At the HISS level, a regular Si-O bond near the interface of SiO2 on Si0.5Ge0.5(001) strained to Si (0.8 Å into the amorphous SiO2 from interface 1, total charge 0, reaction: among the atoms of Si-O + H2O, a step that breaks O-H and forms Si-O, Si-O and O-H) (remark: one path at one site in one model; a more direct path may be much lower; not checked against measurements) shows an energy of the transition state relative to the neutral site alone and H2O in the gas of 2.20 eV.